Calculated properties

P63/mmc MoS2(0001) on P2/c YTaO4(001) by r²SCAN+rVV10 → work of separation 0.34 J/m², shortest distance across 2.95 Å, interface dipole -0.06 eV
P-3m1 Ni2In3(10-10) on I41/a BaAu2O4(110) by r²SCAN+rVV10 (remark: this method failed a lab check: work of separation) → work of separation 2.61 J/m²